DFT (PBEsol) gives Sc<sub>4</sub>La<sub>3</sub>BiO<sub>12</sub> (P1, no. 1) (-2% biaxial strain parallel to (001)) an energy relative to the unstrained cell of 7.605 meV/atom and a mean in-plane stress, positive in tension of -4.767 GPa. DFT (PBEsol) gives CaPbTi<sub>2</sub>O<sub>6</sub> (Pmm2, no. 25) a formation energy of -2.80 eV/atom. DFT (PBEsol) predicts that MoTaO<sub>4</sub> (P-42<sub>1</sub>m, no. 113) has a volume of 11.3 Å³/atom. DFT (PBEsol) gives RbKInF5 (Pmmm) a formation energy of -2.66 eV/atom.